DFT results

According to DFT-r2SCAN, monoclinic Ti5O in C2/c, #15 has a heat of formation of -1.02 eV atom⁻¹.
According to r2SCAN+rVV10, monoclinic Mg2CdS3 in C2/m, #12 has a heat of formation of -1.37 eV atom⁻¹.
At the r2SCANh level, triclinic Ag8Hf4NbO4(PO4)7 in P1, #1 shows a heat of formation of -2.31 eV atom⁻¹.
At the HSE06+D3 level, rhombohedral Bi3InSe6 in R3m, #160 shows a heat of formation of -0.47 eV atom⁻¹.
According to DFT-r2SCAN, cubic Sc3ZrN3 in I-43m, #217 has a heat of formation of -1.83 eV atom⁻¹.
At the DFT-r2SCAN level, rhombohedral SrBiO3 in R3, #146 shows a heat of formation of -1.96 eV atom⁻¹.
At the DFT-r2SCAN level, orthorhombic As2O5 shows a heat of formation of -1.21 eV atom⁻¹. As measured, As2O5 (P212121) has a formation enthalpy of -924.9 kJ/mol.
At the r2SCANh level, Sc3AlO6 in R-3 shows a heat of formation of -3.76 eV atom⁻¹.
According to HSE06+D3, rhombohedral CdGa4Sb4S in R3m, #160 has a heat of formation of -0.29 eV atom⁻¹.
According to r2SCAN+rVV10, LiCaAlF6 (LiCAF) has a heat of formation of -3.90 eV atom⁻¹.
According to DFT-r2SCAN, D019 V3Sn (NM calculation) has a heat of formation of -0.06 eV atom⁻¹. In experiments on V3Sn (cubic, Pm-3n), the formation enthalpy is -66.9 kJ/mol (298 K).
At the DFT-HSE06 level, cubic GaAl3As4 in P-43m, #215 shows a heat of formation of -0.57 eV atom⁻¹.